Simulation summary

Q: What does PBEsol give for SrCaRu2O6 (I-42m)?
A: The total magnetic moment per atom is 0.31 μB/atom.

Q: What does LDA (VWN) give for FePtPdNi (Pmmm) (-3.6% biaxial strain in the (001) plane)?
A: The total magnetic moment per atom is 1.13 μB/atom.